Computed values

When the surface obtained from clean α-Al2O3(1-102) by exchanging 1.6 O/nm² for 2 F apiece (cell area 1.22 nm²) is calculated with r2SCAN+rVV10 (remark: a rebuilt layer, which a real surface needn't reach; from a provisional projection), the mean F-Al ICOHP (added F bonded to 2 Al) is -4.91 eV and the mean F-Al bond order ICOBI (added F bonded to 2 Al) is 0.36.